Simulation summary

compound  space group  system  theory  remark  result
TaSi2 (tantalum disilicide)  P3212  substitutional platinum on the silicon site, 1 in 18  PET-MAD-S 1.6 (machine-learned potential)  -  substitution energy E_sub 0.36 eV
Al6PAsSb4  P1  substitutional silicon on the phosphorus site, 1 in 4  HSE  -  calculated HOMO-LUMO energy gap ΔEHL 0.000 eV
ZnP2 (zinc diphosphide)  Pna21  (0 1 0)-oriented surface, 10.2 Å film  PET-MAD-S 1.6 (machine-learned potential)  -  surface energy σ 1.25 J/m2
MgCd3Ir4Rh4Al4  P-43m  -  PET-OMat-S (machine-learned potential)  -  shear modulus (VRH average) 73.85 GPa; Hill-averaged Young's modulus 194.8 GPa; max. Γ phonon freq. (computed cell) 338.6 1/cm; mixing energy relative to MgIrRhAl and CdIrRhAl in the F-43m structure -0.797 meV/atom; Hill-averaged Poisson ratio 0.319; longitudinal sound velocity vl (polycrystalline) 4.945 km/s
Mg2C3 (magnesium sesquicarbide)  C2/m  substitutional silicon on the carbon site (5-fold site), 1 in 36  HSE  -  calculated largest energy gap near the Fermi level 1.899 eV; calculated HOMO-LUMO energy gap ΔEHL 1.899 eV
Fe3B4  Immm  substitutional gallium on the boron site (9-fold site), 1 in 20  GGA-PBEsol  -  N(E) within ~0.4 eV of EF 0.638 states/eV per atom; near-EF spin polarization -28.98 %; net spin magnetization integrated over the cell 15.71 μ_B; highest spin magnetic moment among all atomic sites 1.250 μ_B
rock-salt ZrN  Fm-3m  -  GGA-PBEsol  -  N(E) within ~0.4 eV of EF 0.323 states/eV per atom
HfNb2N  P4/nmm  -  mBEEF  doubtful: it includes the strain energy of another functional's geometry  ΔEf -0.85 eV per atom
SbAs (antimony arsenide)  Imm2  -  r²SCAN+D3(BJ)  doubtful  N(E) within ~0.4 eV of EF 0.108 states/eV per atom
Sc2Zn3Al (10-10)  P63/mmc  4.5 Å film  HSE  doubtful: it includes the strain energy of another functional's geometry  surface energy σ 1.37 J/m2
Ag2ZnI4  Pmn21  Ga substituting for Zn, 1 in 4  r²SCAN+D4  -  net spin magnetization integrated over the cell 1 μ_B; highest spin magnetic moment among all atomic sites 0.281 μ_B
TaAl  I41/amd  (001) surface, 10.7 Å film  HSE  -  work function Φ 4.07 eV